First-principles data

Ca1 Li2 Pb2 Y1 (P-3m1, #164); DFT-HSE06; density of states within about 0.2 eV of the Fermi energy 0.375 states/eV per atom